DFT results

[MACE-MPA-0 (machine-learned potential)] ordered Mg₀.₂₅Cd₀.₇₅Se (P4̄3m): ΔE_f = -0.79 eV/atom
[PBEsol] ordered CsPbBr₁.₅Cl₁.₅ (R3̄m), 2/2 SL: volume = 37.8 Å³ per atom
[r²SCAN] manganese monoantimonide (MnSb) (P6₃/mmc): net magnetization = 1.65 μ_B/atom [expt.: saturation moment per atom 1.75 μB (NiAs type, extrapolated to 0 K)]
[PET-OMAD-S (machine-learned potential)] ScVSi₂ (Pmn2₁): G_VRH = 83.99 GPa, E_VRH = 208.5 GPa, ω_max(Γ) of the simulation cell = 437.5 cm-1